Formula & System & Method & Remark & log10 of the desorption rate constant in s⁻¹ at 200 °C & log10 of the desorption rate constant in s⁻¹ at 300 °C & log10 of the desorption rate constant in s⁻¹ at 400 °C \\
\hline
WOCl$_3$/W(110) & - & detailed balance with unit sticking on r2SCAN+rVV10//rev-vdW-DF2 & the same calculation in rev-vdW-DF2 missed its lab check on binding energies & -37.8 & -27.9 & -20.9 \\
Mo((CH3)3CN)2(N(CH3)2)2 adsorbed on Mo/Si-terminated tetragonal MoSi2(110) & - & detailed balance with unit sticking on rev-vdW-DF2 & this method missed its lab check on binding energies & -9.4 & -3.6 & 0.5 \\
Ir(Me-amd)(CO)2 adsorbed on Si-terminated IrSi(011) (axes b < a < c) & Me-amd: N,N'-dimethylacetamidinate & detailed balance with unit sticking on rev-vdW-DF2 & this method missed its lab check on binding energies & -16.1 & -9.6 & -5.1 \\
Al(CH$_3$)$_2$Cl(ads) on CoAl(110) with Al/Co termination & - & detailed balance with unit sticking on optB88-vdW//rev-vdW-DF2 & the same calculation in rev-vdW-DF2 missed its lab check on binding energies; some starts fell apart, so it may be short-lived & 1.6 & 4.3 & 6.1 \\
N2H4 adsorbed on Rh(111) & - & detailed balance with unit sticking on RPBE//rev-vdW-DF2 & the same calculation in rev-vdW-DF2 missed its lab check on binding energies & 11.4 & 12.3 & 12.9 \\
HI on β-Mo$_2$N(001) with both Mo and N atoms in the terminating layer & - & detailed balance with unit sticking on r2SCAN+rVV10//rev-vdW-DF2 & the same calculation in rev-vdW-DF2 missed its lab check on binding energies & 5.9 & 7.4 & 8.4 \\
BH$_2$N(CH$_3$)$_2$/Mo(321) & - & detailed balance with unit sticking on RPBE//rev-vdW-DF2 & the same calculation in rev-vdW-DF2 missed its lab check on binding energies & 3.9 & 6.3 & 7.9 \\
Cl_ad on Co(0001) & - & detailed balance with unit sticking on RPBE//rev-vdW-DF2 & the same calculation in rev-vdW-DF2 missed its lab check on binding energies & -19.1 & -13.3 & -9.2 \\
Al(CH$_3$CH(CH$_2$)CH$_3$)2Br* on Al-terminated Al$_3$Ta(110) & - & detailed balance with unit sticking on optB88-vdW//rev-vdW-DF2 & the same calculation in rev-vdW-DF2 missed its lab check on binding energies; some starts fell apart, so it may be short-lived & 0.9 & 4.0 & 6.2 \\
Ru(acac)3 adsorbed on Ru(10-11) & acac: acetylacetonate & detailed balance with unit sticking on rev-vdW-DF2 & this method missed its lab check on binding energies; close to its periodic image, so may depend on the cell's size & -36.2 & -25.6 & -18.3 \\
Ir(acac)(CO)$_2$ surface species (acac = 2,4-pentanedionate) on (211)-oriented Ir & acac: acetylacetonate & detailed balance with unit sticking on RPBE//rev-vdW-DF2 & the same calculation in rev-vdW-DF2 missed its lab check on binding energies & -2.7 & 0.9 & 3.4 \\
Al(Me-amd)(C$_2$H$_5$)$_2$ on Al$_3$Sc(111), mixed Al/Sc termination & Me-amd: N,N'-dimethylacetamidinate & detailed balance with unit sticking on optB88-vdW//rev-vdW-DF2 & the same calculation in rev-vdW-DF2 missed its lab check on binding energies & 5.5 & 8.2 & 10.0 \\
surface-bound SiF$_2$I$_2$ on silicon-terminated NiSi$_2$(111) & - & detailed balance with unit sticking on optB88-vdW//rev-vdW-DF2 & the same calculation in rev-vdW-DF2 missed its lab check on binding energies & 11.2 & 12.1 & 12.8 \\
EtCpH adsorbed on Ni-terminated δ-Ni2Si(100) (axes b < a < c) & EtCpH: 1-ethylcyclopentadiene & detailed balance with unit sticking on optB88-vdW//rev-vdW-DF2 & the same calculation in rev-vdW-DF2 missed its lab check on binding energies & -4.0 & -0.1 & 2.7 \\
surface-bound SiH$_4$ on silicon-terminated TaSi$_2$(10$\bar{1}$2) & - & detailed balance with unit sticking on optB88-vdW//rev-vdW-DF2 & the same calculation in rev-vdW-DF2 missed its lab check on binding energies; some starts fell apart, so it may be short-lived & 9.6 & 10.8 & 11.5 \\
PH$_3$(ads) on RhAl(110) with Al/Rh termination & - & detailed balance with unit sticking on RPBE//rev-vdW-DF2 & the same calculation in rev-vdW-DF2 missed its lab check on binding energies & 5.0 & 6.8 & 8.0 \\